compound, symmetry, case, method, result, lab value
Al5NP4, R3m, -, hybrid DFT (HSE06), calculated E_g (direct) 1.375 eV; orientationally averaged effective hole mass (harmonic average) 0.401 m₀, -
Y3Se2SF3, R32, -, hybrid DFT (HSE06), calculated E_g (direct) 2.467 eV, -
VNO5, P4/nmm, -, evGW0@r2SCAN, calculated E_g (direct) 3.844 eV, -
ordered Cs2Se0.5S2.5, Cm, -, PBEsol+SOC, calculated E_g (direct) 1.229 eV, -
RbAuICl, Cm, using the KAuICl cell parameters, DFT (PBEsol), calculated E_g (direct) 3.407 eV, -
HgMoO4, C2/c, -, HISS, calculated E_g (direct) 4.742 eV, -
Ru2Ge3, P-4c2, -, MN12-SX, calculated E_g (direct) 1.194 eV, "band gap 0.34 eV (tetragonal (high-temperature), high-temperature phase, from resistivity, resistivity vs temperature)"
Cs2SrZnBr6, Fm-3m, -, r2SCAN+rVV10, calculated E_g (direct) 3.675 eV, -